Within HSE06-D3(BJ)//r2SCAN+rVV10 with a ωB97M-V cluster correction, the reaction GeCl2(g) + Cl* → GeCl3* (insertion in a surface bond) at a surface Si atom on (2×1) phase of Cl-capped Si(001) (2.36 nm² cell) (remark: not checked against measurements) is found to have an adsorption energy E_ads of the reactant (negative = exothermic) of -0.40 eV and a reaction energy relative to the separated reactants of -0.25 eV.
Within HSE06-D3(BJ)//r2SCAN+rVV10 with a CCSD(T) cluster correction, the etch step (*O)2GeF2 + HCl(g) → (*O)GeClF2 + *OH (HCl breaking the Ge-O back bond; once the site has reacted with 1 HF; Ge in place of the reacting Si atom) on hydroxylated (101) face of α-cristobalite (SiO₂) bearing 4.9 Q³ silanols per nm² (1.63 nm² cell) (remark: not checked against measurements) is found to have an adsorption energy E_ads before reaction (negative = exothermic) of -0.36 eV and a reaction energy from separated reactants to product of -0.34 eV.
Within RPBE//r2SCAN+rVV10, the reaction Ge2H6(g) → GeH3* + GeH3* (dissociative adsorption; GeH3 goes to the Ge atom and GeH3 to the Si atom) at two neighbouring rebonded atoms at a step's foot (bare Si and bare Ge) on Si(001)-(2×1):H surface with SB steps of the rebonded type, bare only at the reaction site (4.73 nm² cell) (remark: not checked against measurements) is found to have an E_ads before reaction (negative = bound) of -0.08 eV and a ΔE_rxn from the separated reactants to the product, at the most favourable site found of -1.85 eV.